DFT results

1. HgO6Sn2Zn in R3, (0001) plane strained biaxially by +1.2%: PET-OMAD-S (machine-learned potential) E_strain 3.408 meV/atom, mean in-plane stress σ∥ (positive = tensile) 3.610 GPa
2. C2HfW in R-3m, -2% uniaxial strain parallel to [1-100]: DFT-PBE lattice constant a 3.131 Å, lattice constant c 15.69 Å, mass per unit volume 14.28 g/cm^3, mean nearest-neighbour distance 2.208 Å, shortest bond length from C to its first coordination sphere 2.189 Å, d_max from C to its first coordination shell 2.284 Å